{"formula": "wurtzite AlN with Ca on 4.17% of the cation sites and Sn on 4.17% of the cation sites", "case": "stress-free, one quasi-random Al44Ca2Sn2N48 cell", "xc": "HSE06", "longitudinal wave velocity along the c axis at constant electric displacement [km/s]": 10.34}
{"formula": "O-site vacancy in amorphous quaternary In–Ga–Zn–O, In:Ga:Zn = 2:1:3", "case": "model 5 (162 atoms/cell)", "xc": "DD-PBE0", "remark": "a learned potential made the glass; not checked against measurements", "(+2/0) charge transition level below the conduction band minimum, between the most stable site of each charge state [eV]": 0.04}
{"formula": "aqueous cleavage of the Hf-O bond of Hf(OH)3-OTi(OH)3 (a cluster model of doped or mixed HfO2) by water", "case": "model with 3 extra explicit waters, bond hydrolysis in pure water", "xc": "r2SCAN-D4/SMD//B3LYP-D4", "remark": "this method missed its lab check; includes the metal's uptake of water; the metal may hold too few waters; forms with a further bridge, which can be much lower, were left out", "Gibbs free energy of the reactant complex relative to the separated reactants at 25 °C [kJ mol⁻¹]": -59.3, "ΔG(separated reactants → TS) at 25 °C for Hf–O rupture [kJ mol⁻¹]": 8.0, "free energy of the product complex with respect to the isolated reactants at 25 °C [kJ mol⁻¹]": -22.3}
{"formula": "scission of surface-bound SiH3OH into surface-bound SiH3 and OH on Ru(10-15)", "xc": "harmonic transition-state theory on RPBE//rev-vdW-DF2", "remark": "it probably has a faster way to split; only an estimate, as no saddle converged; a reactant or product has no intact minimum", "log10 of the reverse rate coefficient in s⁻¹ per surface site at 300 °C, for unit coverages of the reacting species": 2.0}
{"formula": "a-GaZnO (Ga:Zn = 2:1)", "case": "interstitial H (charge 0; as H on metal; nearest metals Zn at 1.7 Å, Ga at 1.9 Å, Ga at 2.6 Å, Zn at 2.8 Å and Ga at 3.4 Å)", "xc": "LAK on r2SCAN geometries", "remark": "not checked against measurements; a learned potential made the glass; the structure isn't a minimum in HSE06; this form is never the stable one in HSE06", "rms width of the whole ESR spectrum from In, Ga and H hyperfine coupling [mT]": 16.7, "root-mean-square width of the entire electron spin resonance spectrum arising from indium, gallium and hydrogen hyperfine interactions (neglecting the nucleus that broadens it most) [mT]": 5.4, "participation ratio (PR) of the spin density as a fraction of a roughly 170-atom cell": 0.044}
{"formula": "4-layer stack of H-MoTe2 in AbA CaC BcB CbC stacking", "case": "stacking listed bottom to top, anions in uppercase", "xc": "rev-vdW-DF2", "remark": "not checked against measurements", "VBM relative to the vacuum level above [eV]": -4.946, "conduction band edge with respect to the vacuum level above the slab [eV]": -4.137}
{"formula": "a-GaZnO (Ga:Zn = 1:1)", "case": "O atom (bonded to 2 Ga and 1 Zn; 3.27 Å from the defect) at an O vacancy (charge +2; the missing O was bonded to 1 Ga and 3 Zn; nearest metals Zn at 2.0 Å, Zn at 2.3 Å, Zn at 2.5 Å, Ga at 3.2 Å and Ga at 3.2 Å)", "xc": "LAK on r2SCAN geometries", "remark": "such values missed their lab check; a learned potential made the glass; includes a lasting rearrangement of the glass", "nuclear quadrupole coupling constant C_Q of ¹⁷O [MHz]": 6.44}
{"formula": "α-cristobalite SiO2(101) surface with 4.9 single silanol groups per nm²", "case": "gain peak (mostly the antisymmetric deformation of CH3 bonded to C) in the infrared difference spectrum (after less before, reacting groups only, field normal to the surface, 20 cm-1 line width) of the step O-H* + Si(nPr)Cl3 → O-Si(nPr)Cl2* + HCl, in-plane cell area of 1.6 nm²", "xc": "r2SCAN+rVV10", "remark": "such values missed their lab check in r2SCAN+rVV10; the product may have lower forms", "wave number (harmonic) [cm-1]": 1492}